Within HSE06 at r2SCAN's lattice, F on O's site next to interstitial H in alpha-SnO (P4/nmm) (charge +2, C1 symmetry) is found to have a bond length H-O (at the defect, 72-site cell, one k-point) of 0.980 Å and a bond length F-Sn (the shortest at the defect, 72-site cell, one k-point) of 2.254 Å.
Y on the Zr site adjacent to an interstitial H atom in zircon-type ZrSiO₄ (C1 geometry, q = 0) was studied in HSE06 at r2SCAN's lattice (remark: the structure may be metastable in r2SCAN), where its bond length H-O (at the defect) equals 0.989 Å and its distance H···O (to the nearest acceptor that the defect's H faces) equals 1.896 Å.
Within PBEsol at r2SCAN's lattice, N on the O site adjacent to an interstitial H atom in tetragonal germanium oxide (defect charge +1, Cs point symmetry) is found to have a bond length H-O (at the defect) of 1.014 Å, a distance H···O (to the nearest acceptor that the defect's H faces) of 1.814 Å and a mean distance from N to 3 Ge neighbours (for the defect's N) of 1.902 Å.
Li on Mg's site next to interstitial H in MgO (Fm-3m) (charge 0, Cs symmetry) was studied in HSE06 at r2SCAN's lattice, where its bond length H-O (at the defect) equals 0.969 Å, its distance H···O (to the nearest acceptor that the defect's H faces) equals 2.024 Å and its bond length Li-H (at the defect) equals 1.740 Å.